DFT results

compound; space group; case; method; remark; result
monoclinic Li2Se3SnSrTe; Cm; -; BLYP; doubtful: it relaxed to a cell whose proportions differ from the given one's by over 8%; E_f -1.19 eV per atom
orthorhombic I4KRb3; Cmmm; -1% (001) biaxial strain; r2SCAN; -; "length of lattice vector a 10.26 Å; lattice parameter b 14.51 Å; lattice parameter c 5.221 Å; theoretical density 3.431 g/cm³; average nearest-neighbor distance 3.607 Å; smallest first-neighbour distance of potassium 3.567 Å"
orthorhombic NbPt; Pmma; sheared by +3.6% between the [010] and [001] axes; SG4; -; "electronic density of states near the Fermi level (within about 0.2 eV) 0.845 states/eV per atom; Fermi-surface average of vF 4.030 10⁵ m/s; strain energy 5.230 meV atom⁻¹; τ_shear 2.908 GPa"
ScSbGa2O6; Pcc2; -; PBEsol; -; cell volume per atom 12.6 A^3/atom
Zn2Sn2P3As; C2; -; r2SCAN; -; E_f -0.27 eV per atom
rhombohedral In2PbS2Te2; R3m; -; PBEsol; -; calculated bandgap 0.00 eV
phase III KNO3; -; -; r2SCAN+D3(BJ); -; average electron effective mass 2.94 mₑ
rhombohedral CsH2K; R3m; -; RPA@r2SCAN; -; E_f -0.26 eV per atom
Ca2MnO3; P-3m1; -; PBEsol; -; magnetic moment 0.83 μ_B/atom
cubic HfMgPtZn; F-43m; -0.75% (001) biaxial strain; PBEsol; -; "electronic density of states near the Fermi level (within about 0.2 eV) 0.446 states/eV per atom; Fermi-surface average of vF 4.258 10⁵ m/s; strain energy 0.544 meV atom⁻¹; direction-averaged in-plane stress σip (positive for tension) -0.726 GPa"
HfZrZn2; P4mm; -; r2SCAN; -; "ab-plane ρ × λ 10.33 10⁻¹⁶ Ω m²; c-axis resistivity scaling figure of merit (ρ0λ) 26.68 10⁻¹⁶ Ω m²"
orthorhombic Cl2LiO4Sb3; Amm2; (100) plane strained biaxially by +3%, remaining dimensions unchanged; PBEsol; -; lowest optical phonon frequency at Γ (imaginary shown as negative) 61.77 cm-1
trigonal Cu2Ga2MgSr; P-3m1; -; r2SCAN; -; c-axis resistivity scaling figure of merit (ρ0λ) 83.60 10⁻¹⁶ Ω m²
Ca2GaSbO6; I4/m; -; PBEsol; doubtful; direction-averaged hole mass mh (harmonic mean) 1.820 mₑ
AgCuAl2S4; I-42m; -; SOGGA11; doubtful; "direction-averaged optical dielectric constant 6.679; n_avg (long-wavelength limit, mean over directions) 2.584"
rhombohedral Se8Sn3Te; R-3m; -; r2SCAN+rVV10; -; E_f -0.32 eV per atom